- the gas-phase ion-pair formation e⁻ + BEtCl → BEt⁺ (rearranged) + Cl⁻ + e⁻: CCSD(T)//ωB97X-D3(BJ) (remark: not checked against measurements) thermochemical reaction threshold ΔE(0 K) 9.10 eV
- interstitial O2 in amorphous InGaZnO_x (In:Ga:Zn = 2:1:3), at a site beside a void where it rests at charge 0 as a triplet O2 molecule, with O bonded to Zn at 2.29 Å, and O bonded to In at 2.55 Å: HSE06 (remark: a learned potential made the glass; not checked against measurements, and a related check on crystals missed; one site in one model; includes a lasting rearrangement of the glass) correlation energy U including structural relaxation 0.02 eV